Simulation summary

Calculations on ZrPtSe3Te (Cm) (under an applied pressure of 0.5 GPa) with r²SCAN+D3(BJ) yield a distance from selenium to the furthest atom in its first coordination sphere of 2.788 Å and a relative volume change of -1.733 %.
With r²SCAN, we obtain for Zn4TeSSe2 (Cm) (-1.2% uniaxial strain along [010]) a distance from selenium to the furthest atom in its first coordination sphere of 2.492 Å and an avg. transverse strain ε_T of 0.330 %.
With r²SCAN, we obtain for Zn7S3Se4 (Imm2) ((001)-plane biaxial strain: -0.5%) a distance from selenium to the furthest atom in its first coordination sphere of 2.445 Å and a perpendicular strain ε_⊥ along the (001) normal of 0.578 %.
With HSE, we obtain for Cu2HfSSe2 (C2/m) ([010] axis strained uniaxially by +2.4%) a distance from selenium to the furthest atom in its first coordination sphere of 2.862 Å and an avg. transverse strain ε_T of -0.683 %.
With HSE06+D3, we obtain for SbSe2 (C2/m) ((001)-plane biaxial strain: +2%) (remark: doubtful: the result may have an error that comes from the set-up or the analysis) a distance from selenium to the furthest atom in its first coordination sphere of 2.893 Å.
With r²SCAN+rVV10, we obtain for beta-SnSe (Cmcm) (at 0.5 GPa) a distance from selenium to the furthest atom in its first coordination sphere of 2.996 Å and a relative volume change of -1.354 %.
Calculations on Mg5TeSe4 (Immm) (+1% biaxial strain in the (100) plane) with HSE yield a distance from selenium to the furthest atom in its first coordination sphere of 2.815 Å and a perpendicular strain ε_⊥ along the (100) normal of -0.533 %.
Calculations on NbPt2Se4Te2 (Cm) ([010] axis strained uniaxially by -0.5%) with r²SCAN+rVV10 yield a distance from selenium to the furthest atom in its first coordination sphere of 2.663 Å and an avg. transverse strain ε_T of 0.224 %.
Calculations on LuSe5 (Cmcm) (under an applied pressure of 3 GPa) with r²SCAN+D3(BJ) yield a distance from selenium to the furthest atom in its first coordination sphere of 2.982 Å and a relative volume change of -8.686 %.
With r²SCAN, we obtain for Mg2Cd8S6TeSe3 (Pm) (at 6 GPa) a distance from selenium to the furthest atom in its first coordination sphere of 2.595 Å and a relative volume change of -8.590 %.
Calculations on V2Se3 (C2/m) (-0.8% uniaxial strain along [010]) with r²SCAN+D3(BJ) yield a distance from selenium to the furthest atom in its first coordination sphere of 2.553 Å and an avg. transverse strain ε_T of 0.139 %.
With HSE, we obtain for Pb6S5Se (C2/m) ([100] axis strained uniaxially by +1.6%) a distance from selenium to the furthest atom in its first coordination sphere of 3.071 Å and an avg. transverse strain ε_T of -0.474 %.